Calculations on monoclinic Nb₄MnC₂S₄ (No. 10) (+1% uniaxial strain parallel to [100]) with PBEsol yield a unit cell dimension a of 5.703 Å, a cell length b of 3.253 Å, a unit cell dimension c of 8.481 Å, a density ρ of 6.267 g/cm^3, an average nearest-neighbor distance ⟨d$_{NN}$⟩ of 2.242 Å and a smallest first-neighbour distance of carbon of 2.186 Å. Calculations on Fe$_{5}$Pt$_{3}$Ni$_{4}$ (#6) (-2.4% biaxial strain in the (001) plane) with PBEsol yield a unit cell dimension a of 5.024 Å, a cell length b of 3.542 Å, a unit cell dimension c of 8.296 Å, a density ρ of 12.94 g/cm^3, an average nearest-neighbor distance ⟨d$_{NN}$⟩ of 2.498 Å and a smallest first-neighbour distance of iron of 2.482 Å.